Computed values

r2SCAN+rVV10 run on one Li atom on free-standing monolayer h-BN with a four-atom hole (one N and its three neighbours) whose 6 rim atoms are replaced by O (remark: this method missed its lab check) finished: binding energy at the most stable site, relative to the free atom (positive = bound) = 0.98 eV, most favourable site energy per Li atom relative to bulk Li = 0.64 eV, energy at the most stable site relative to an adatom on the pristine sheet = -0.83 eV
r2SCAN+rVV10 run on single Ir atom on freestanding 1T-TiS2 monolayer with two S vacancies at nearest sites on opposite faces (remark: this method missed its lab check; includes a lasting relaxation of the sheet; the empty opening is metastable) finished: binding energy at the most stable site, relative to the free atom (positive = bound) = 6.35 eV, energy at the top of the pass-through barrier, relative to the atom far from the sheet = -5.23 eV, most favourable site energy per Ir atom relative to bulk Ir = 1.23 eV, energy relative to bulk Ir at the transition state for passing through = 2.35 eV, energy at the most stable site relative to an adatom on the pristine sheet = -0.98 eV, energy change from an adatom on the pristine sheet to the transition state for crossing the sheet = 0.14 eV
rev-vdW-DF2 on r2SCAN+rVV10 geometries run on isolated Cs atom on a suspended pristine 1T-HfSe2 monolayer (remark: the same calculation in r2SCAN+rVV10 missed its lab check) finished: binding energy at the most stable site, relative to the free atom (positive = bound) = 2.70 eV
RPBE on rescaled r2SCAN geometries run on cubic aluminum (Al) in Fm-3m, substitutional Ti-P pair (both on Al sites), separated by 4.18 Å, their lattice sites by 3.99 Å, 4 host atoms adjacent to both, 108-site supercell (remark: the same calculation in r2SCAN missed its lab check on indium's pairs in Cu and Ag; takes r2SCAN's k-mesh correction, which is too large for this functional) finished: E_bind (> 0 attractive, < 0 repulsive) = 0.102 eV
r2SCAN+rVV10 run on In adatom on freestanding 1T-PtSe2 (monolayer) with an isolated Pt vacancy (remark: this method missed its lab check; a much deeper state that heals the lattice may be missing; a lower state that displaces an atom of the sheet isn't counted) finished: binding energy at the most stable site, relative to the free atom (positive = bound) = 2.87 eV, most favourable site energy per In atom relative to bulk In = -0.22 eV, energy at the most stable site relative to an adatom on the pristine sheet = -1.14 eV
HSE06+rVV10 on r2SCAN+rVV10 geometries run on Ru on free-standing pristine 1L 1H-WSe2 under +6% biaxial strain (tensile) (remark: the same calculation in r2SCAN+rVV10 missed its lab check) finished: binding energy at the most stable site, relative to the free atom (positive = bound) = 3.42 eV, energy at the top of the pass-through barrier, relative to the atom far from the sheet = -2.26 eV
RPBE on rescaled r2SCAN geometries run on Cu in Fm-3m, Al-F pair (Al on Cu's site and F on Cu's site), 108-site supercell, 1.80 Å apart, on lattice sites 2.53 Å apart, sharing 4 host neighbours (remark: the same calculation in r2SCAN missed its lab check on indium's pairs in Cu and Ag) finished: E_bind (> 0 attractive, < 0 repulsive) = 0.490 eV
rev-vdW-DF2 on r2SCAN+rVV10 geometries run on one tantalum atom on an unsupported GaS monolayer with one sulfur vacancy on the upper side (remark: the same calculation in r2SCAN+rVV10 missed its lab check) finished: binding energy at the most stable site, relative to the free atom (positive = bound) = 6.19 eV, energy at the most stable site relative to an adatom on the pristine sheet = -3.00 eV
RPBE on r2SCAN+rVV10 geometries run on single Bi atom on freestanding monolayer 1H-MoS2 with a V_Mo defect (remark: the same calculation in r2SCAN+rVV10 missed its lab check) finished: binding energy at the most stable site, relative to the free atom (positive = bound) = 2.55 eV, energy at the top of the pass-through barrier, relative to the atom far from the sheet = -0.91 eV, energy at the most stable site relative to an adatom on the pristine sheet = -2.60 eV, energy change from an adatom on the pristine sheet to the transition state for crossing the sheet = -0.97 eV
RPBE on r2SCAN+rVV10 geometries run on isolated Mo atom on a suspended pristine 1T-PtS2 monolayer (remark: the same calculation in r2SCAN+rVV10 missed its lab check) finished: binding energy at the most stable site, relative to the free atom (positive = bound) = 3.89 eV, energy at the top of the pass-through barrier, relative to the atom far from the sheet = -1.82 eV
rev-vdW-DF2 on r2SCAN+rVV10 geometries run on one Sb atom on suspended single-layer 1H-WSe2 with two adjacent Se2 double vacancies, each an empty column (remark: the same calculation in r2SCAN+rVV10 missed its lab check) finished: binding energy at the most stable site, relative to the free atom (positive = bound) = 3.26 eV, energy at the top of the pass-through barrier, relative to the atom far from the sheet = -1.41 eV, energy at the most stable site relative to an adatom on the pristine sheet = -2.96 eV, energy change from an adatom on the pristine sheet to the transition state for crossing the sheet = -1.11 eV
RPBE on r2SCAN+rVV10 geometries run on single Ta atom on S-deficient freestanding monolayer 1T-HfS2, one S atom removed from the top surface (remark: the same calculation in r2SCAN+rVV10 missed its lab check) finished: binding energy at the most stable site, relative to the free atom (positive = bound) = 5.15 eV, energy at the top of the pass-through barrier, relative to the atom far from the sheet = -2.52 eV, energy at the most stable site relative to an adatom on the pristine sheet = -0.48 eV, energy change from an adatom on the pristine sheet to the transition state for crossing the sheet = 2.16 eV
HSE06+rVV10 on r2SCAN+rVV10 geometries run on one In atom on free-standing monolayer h-BN with a six-atom hole (one ring) (remark: the same calculation in r2SCAN+rVV10 missed its lab check) finished: binding energy at the most stable site, relative to the free atom (positive = bound) = 4.23 eV, energy at the most stable site relative to an adatom on the pristine sheet = -3.92 eV
HSE06+rVV10 on r2SCAN+rVV10 geometries run on single Sb adatom on a free-standing pristine 1H-MoS2 monolayer (remark: the same calculation in r2SCAN+rVV10 missed its lab check) finished: binding energy at the most stable site, relative to the free atom (positive = bound) = 0.30 eV, energy at the top of the pass-through barrier, relative to the atom far from the sheet = 5.09 eV
HSE06+rVV10 on r2SCAN+rVV10 geometries run on Fe adatom on free-standing monovacancy graphene (one C atom missing) (remark: the same calculation in r2SCAN+rVV10 missed its lab check) finished: binding energy at the most stable site, relative to the free atom (positive = bound) = 5.65 eV, energy at the most stable site relative to an adatom on the pristine sheet = -5.52 eV
PBEsol on rescaled r2SCAN geometries run on cubic nickel monoaluminide (NiAl) in Pm-3m, pair of substitutional Ti on the Al site and off-centre substitutional C on the Ni site, CsCl-type, supercell with 108 lattice sites, 4.54 Å apart after relaxation, sites 4.75 Å apart in the perfect lattice, no host neighbours in common, C next to 1 Ni and 4 Al atoms (remark: not checked against measurements; the lone C has another site of nearly the same energy; may include binding to the vacancy beside C) finished: E_bind (> 0 attractive, < 0 repulsive) = 0.035 eV
HSE06+rVV10 on r2SCAN+rVV10 geometries run on isolated Fe atom on a suspended pristine 1T-PtSe2 monolayer (remark: the same calculation in r2SCAN+rVV10 missed its lab check) finished: binding energy at the most stable site, relative to the free atom (positive = bound) = 2.26 eV
HSE06+rVV10 on r2SCAN+rVV10 geometries run on one Mo atom on free-standing pristine graphene, at 2% biaxial tension (remark: the same calculation in r2SCAN+rVV10 missed its lab check) finished: binding energy at the most stable site, relative to the free atom (positive = bound) = 0.33 eV, energy at the top of the pass-through barrier, relative to the atom far from the sheet = 6.36 eV
HSE06+rVV10 on r2SCAN+rVV10 geometries run on one Cd atom on free-standing graphene with a single C vacancy (remark: the same calculation in r2SCAN+rVV10 missed its lab check) finished: binding energy at the most stable site, relative to the free atom (positive = bound) = 0.53 eV, energy at the top of the pass-through barrier, relative to the atom far from the sheet = 3.58 eV, energy at the most stable site relative to an adatom on the pristine sheet = -0.35 eV, energy change from an adatom on the pristine sheet to the transition state for crossing the sheet = 3.75 eV
r2SCAN+rVV10 run on one W atom on free-standing pristine monolayer 1H-WSe2, at 2% biaxial tension (remark: this method missed its lab check; a lower state that displaces an atom of the sheet isn't counted) finished: binding energy at the most stable site, relative to the free atom (positive = bound) = 4.00 eV, most favourable site energy per W atom relative to bulk W = 4.35 eV
r2SCAN+rVV10 on rev-vdW-DF2 geometries run on one Y atom on suspended single-layer 1H-NbS2 with two vertically aligned S vacancies, one per face (remark: this method missed its lab check; noisy, as this method makes the sheet falsely magnetic; a lower state that displaces an atom of the sheet isn't counted) finished: binding energy at the most stable site, relative to the free atom (positive = bound) = 6.73 eV, energy at the most stable site relative to an adatom on the pristine sheet = 0.29 eV
RPBE on r2SCAN+rVV10 geometries run on one Zr atom on free-standing graphene with a 21.8° tilt boundary of pentagons and heptagons (remark: the same calculation in r2SCAN+rVV10 missed its lab check) finished: binding energy at the most stable site, relative to the free atom (positive = bound) = 2.54 eV, energy at the top of the pass-through barrier, relative to the atom far from the sheet = 2.26 eV, energy at the most stable site relative to an adatom on the pristine sheet = -1.15 eV, energy change from an adatom on the pristine sheet to the transition state for crossing the sheet = 3.64 eV
HSE06+rVV10 on r2SCAN+rVV10 geometries run on one Cr atom on an unsupported 1H-MoS2 monolayer in which a single Mo is replaced with Re (remark: the same calculation in r2SCAN+rVV10 missed its lab check) finished: binding energy at the most stable site, relative to the free atom (positive = bound) = 1.35 eV, energy at the most stable site relative to an adatom on the pristine sheet = -0.14 eV
PBEsol on rescaled r2SCAN geometries run on cubic iridium (Ir) in Fm-3m, C_i-N_i defect pair, 108-site cell, d(C–N) = 3.36 Å, 1 host neighbor in common, CN(C–Ir) = 6, CN(N–Ir) = 4 (remark: not checked against measurements; may not be converged with the cell's size) finished: E_bind (> 0 attractive, < 0 repulsive) = -0.207 eV
r2SCAN+rVV10 run on one Y atom on free-standing monolayer 1H-MoS2 with three empty S columns about one ring (remark: this method missed its lab check) finished: binding energy at the most stable site, relative to the free atom (positive = bound) = 6.67 eV, energy at the top of the pass-through barrier, relative to the atom far from the sheet = -3.44 eV, most favourable site energy per Y atom relative to bulk Y = -2.34 eV, energy relative to bulk Y at the transition state for passing through = 0.90 eV, energy at the most stable site relative to an adatom on the pristine sheet = -4.03 eV, energy change from an adatom on the pristine sheet to the transition state for crossing the sheet = -0.80 eV
r2SCAN+rVV10 run on single Rh adatom on a free-standing pristine 1H-WS2 monolayer (remark: this method missed its lab check) finished: binding energy at the most stable site, relative to the free atom (positive = bound) = 2.67 eV, energy at the top of the pass-through barrier, relative to the atom far from the sheet = 2.00 eV, most favourable site energy per Rh atom relative to bulk Rh = 3.11 eV, energy relative to bulk Rh at the transition state for passing through = 7.79 eV
r2SCAN+rVV10 run on isolated Sb atom on a suspended pristine 1T-HfSe2 monolayer (remark: this method missed its lab check; may not be converged) finished: binding energy at the most stable site, relative to the free atom (positive = bound) = 0.36 eV, energy at the top of the pass-through barrier, relative to the atom far from the sheet = 2.41 eV, most favourable site energy per Sb atom relative to bulk Sb = 2.43 eV, energy relative to bulk Sb at the transition state for passing through = 5.20 eV
HSE06+rVV10 on r2SCAN+rVV10 geometries run on one Nb atom on free-standing graphene with a six-atom hole (one ring) whose 6 rim atoms are replaced by N (remark: the same calculation in r2SCAN+rVV10 missed its lab check) finished: binding energy at the most stable site, relative to the free atom (positive = bound) = 6.48 eV, energy at the most stable site relative to an adatom on the pristine sheet = -5.28 eV
r2SCAN+rVV10 on rev-vdW-DF2 geometries run on single Pb atom on freestanding 1H-TaS2 monolayer with one S vacancy in the top S layer (remark: this method missed its lab check; noisy, as this method makes the sheet falsely magnetic) finished: binding energy at the most stable site, relative to the free atom (positive = bound) = 3.34 eV, energy at the top of the pass-through barrier, relative to the atom far from the sheet = 2.71 eV, energy at the most stable site relative to an adatom on the pristine sheet = 0.06 eV, energy change from an adatom on the pristine sheet to the transition state for crossing the sheet = 6.12 eV
RPBE on r2SCAN+rVV10 geometries run on single Ru atom on unsupported 1H-phase MoSe2 monolayer with one substitutional O at an upper-face Se site (remark: the same calculation in r2SCAN+rVV10 missed its lab check) finished: binding energy at the most stable site, relative to the free atom (positive = bound) = 2.10 eV, energy at the top of the pass-through barrier, relative to the atom far from the sheet = -0.71 eV, energy at the most stable site relative to an adatom on the pristine sheet = -0.20 eV, energy change from an adatom on the pristine sheet to the transition state for crossing the sheet = 1.19 eV
RPBE on r2SCAN+rVV10 geometries run on single Cs atom on free-standing graphene with a six-atom vacancy (one ring removed) whose 6 edge atoms are substituted by O (remark: the same calculation in r2SCAN+rVV10 missed its lab check) finished: binding energy at the most stable site, relative to the free atom (positive = bound) = 1.50 eV, energy at the top of the pass-through barrier, relative to the atom far from the sheet = -0.94 eV, energy at the most stable site relative to an adatom on the pristine sheet = -0.40 eV, energy change from an adatom on the pristine sheet to the transition state for crossing the sheet = 0.15 eV
rev-vdW-DF2 on r2SCAN+rVV10 geometries run on one Sr atom on free-standing monolayer 1H-MoS2 with a vacancy of one Mo and three of its S neighbours (cut from the upper face) (remark: the same calculation in r2SCAN+rVV10 missed its lab check) finished: binding energy at the most stable site, relative to the free atom (positive = bound) = 3.90 eV, energy at the top of the pass-through barrier, relative to the atom far from the sheet = -1.79 eV, energy at the most stable site relative to an adatom on the pristine sheet = -2.71 eV, energy change from an adatom on the pristine sheet to the transition state for crossing the sheet = -0.60 eV